DFT results

AgCuZrTe3 [C2/m], (40-1) surface, ending in Te over Cu and Te / r2SCAN+rVV10 / E_surf 0.35 J m-2
La3Ga5SnO14 [#150], Ga(Sn) defect / r2SCAN with HSE06 band edges (remark: By its imaginary polar vibration the perfect crystal would distort at 0 K, and these numbers are for the undistorted form) / E_ZPL (electron capture, initial charge 0) 3.85 eV / relaxation energy for electron capture in charge state 0 1.25 eV / mean phonon energy ħω for electron capture at q = 0 48 meV / Huang–Rhys factor (lower bound) for electron capture in the 0 charge state 26.0 / classical CC-diagram barrier to nonradiative electron trapping by a defect of charge 0 1.35 eV / peak emission energy E_em for electron capture at charge 0 (if radiative) 2.60 eV